First-principles data

At the DFT-r2SCAN level, Cs2CuF4 (I4/mmm) shows a D_calc of 5.097 g/cm3, an avg. NN distance r_NN of 2.282 Å, a lattice parameter a of 4.321 Å, a unit-cell edge length c of 14.14 Å and an average distance from the Cu site to its 6 nearest neighbors of 2.072 Å. As measured, it has a = 4.403, c = 14.032 Å (K2NiF4 type, diffraction).

According to r²SCAN+D3(BJ), Ag2CaSe2 (P-3m1) (remark: doubtful: it includes the strain energy of another functional's geometry) has a formation energy of -0.99 eV per atom.

According to DFT-r2SCAN, Y7In2Se3 (C2/m) (+1.5% biaxial strain in the (001) plane) has an E(ε) − E(0) of 3.284 meV/atom and an average in-plane stress (tensile positive) of 1.279 GPa.

At the DFT (LDA) level, Ca2NbO4 (I4/mmm) shows a density of states N(E) averaged over approximately E_F ± 0.2 eV of 0.352 states/eV per atom.

At the DFT-PBEsol level, Co2Pt2Ni3 (R-3m) (-1.2% uniaxial strain along [1-100]) shows an atomic volume of 12.0 Å³/atom.

At the PET-OMAD-S (machine-learned potential) level, IrSr2 (I4/mcm) shows a lowest zone-center optical phonon frequency (negative if imaginary) of -61.83 1/cm.

According to MACE-MPA-0 (machine-learned potential), Mn2PdTa3 (P4/mmm) has a lowest zone-center optical phonon frequency (negative if imaginary) of 58.61 1/cm.

At the PET-OMat-S (machine-learned potential) level, InHfTi2N4 (P2/m) shows a lowest zone-center optical phonon frequency (negative if imaginary) of 83.56 1/cm.

At the HSE06@PBE level, a sheet of Al2SeS (on the lattice of Ga2SeS) (remark: doubtful) shows an ionization potential of 6.38 eV.

According to DFT-HSE06, CdO7Si2Sn (C2) has an onset of the high-absorption region (α ≥ 10/μm) of 6.402 eV, an optical reflectivity at a wavelength of 589 nm of 6.820 %, a 589 nm refractive index of 1.707, an absorption index k at 589 nm of 0.000, a 193 nm refractive index of 1.998 and an absorption index k at 193 nm of 0.155.

At the DFT-HSE06 level, Cl4CuLi3 (R3m) shows a formation energy of -1.62 eV per atom.

According to DFT-PBEsol, V4WCr3N4 (Amm2) (remark: without LO-TO splitting) has a highest optical phonon frequency at Γ of 679 1/cm.